First-principles data

[r2SCAN+rVV10] bare Mo(110), (cyclopentadienyl)indium adsorbed on a full inhibitor layer of aniline (bound by aniline → C6H6N* + ½ H2; 2.6 per nm²), less one molecule per cell,, 1.54 nm² cell: minimum In(molecule)–Mo(surface) distance = 2.73 Å, elevation of the precursor's In above the highest non-hydrogen atom of the undisturbed layer = 0.0 Å, net molecular charge in the adsorbed state (Bader partitioning) = -0.79 e